When VNi$_{15}$Sn$_4$ (space group P4/mmm) is calculated with r²SCAN, the B$_0$ is 195 GPa.
We ran r²SCAN on Na$_3$AuO$_2$ (space group P4$_2$/mnm) and found that its B$_0$ is 44 GPa.
We ran r²SCAN on TcIr (space group P$\bar{6}$m2) and found that its B$_0$ is 362 GPa.
We ran r²SCAN+rVV10 on Zn$_3$Al$_2$Te$_6$ (space group C2) and found that its B$_0$ is 41 GPa.